compound	symmetry	system	method	net moment [μB per atom]
Ni2Fe2Co2Pd	Pm	Pm-ordered, unlike-pair fraction 42%	DFT (PBEsol)	1.43